Simulation summary

Calculations on Ta4NbMoC6 (Cm, No. 8) with LDA yield a density of states within about 0.4 eV of the Fermi level of 0.341 states/eV per atom.
Calculations on the (010) facet of ordered PdGe0.5Si0.5 (Pmn21, No. 31) (11.6 Å film) with PBEsol yield a work function of 4.73 eV.
With LDA, we obtain for a 2D sheet of ordered SnSe0.5S1.5 (P-3m1, No. 164) (1 layer) a calculated band gap of 1.09 eV.
Calculations on a neutral Pb vacancy (VPb) (8-fold site) in Ni3Pb2S2 (R-3m, No. 166) (28-atom cell) with r2SCAN (remark: doubtful: the moment doesn't fit the electron count, so bands are partly filled on this k-mesh) yield a calculated gap between filled and empty levels of 0.000 eV.
Calculations on a C atom occupying a N lattice site (CN) in w-BN (P63mc, No. 186) (1 in 36) with r²SCAN+rVV10 yield a substitution energy of 4.70 eV.
Calculations on the (110) facet of C11b TaNi2 (9.0 Å film) with PBEsol yield a density of states within about 0.2 eV of the Fermi level of 0.621 states/eV per atom.
With r²SCAN+D4, we obtain for the (001) facet of rock salt CsI (11.7 Å film) an ionization potential of 5.66 eV. In the lab, CsI (Pm-3m) shows an ionisation energy of 6.45 eV (photoelectric threshold).
Calculations on As substituting for Si (site 5 of 9) in GeSi3 (P3m1) (1 in 27) with revPBE yield a calculated widest gap near the Fermi level of 0.407 eV and a calculated gap between filled and empty levels of 0.000 eV.
With PET-OMat-S+D3(BJ) (machine-learned potential), we obtain for the (11-20) facet of ordered Cd0.8Hg0.2S (R3m, No. 160) (8.4 Å film) a surface energy of 0.50 J/m².
Calculations on KTaO3 (R3m, No. 160) with PBE yield a highest zone-centre vibration of the computed cell of 887.4 cm⁻¹.
Calculations on the (100) facet of ordered Sn0.5Ge0.5O2 (P-421m, No. 113) (4.7 Å film) with LDA (remark: doubtful: it includes the strain energy of another functional's geometry) yield a surface energy of 1.00 J/m².
With PBEsol, we obtain for the (10-10) facet of ZrS (P63/mmc, No. 194) (8.7 Å film) a surface energy of 1.43 J/m².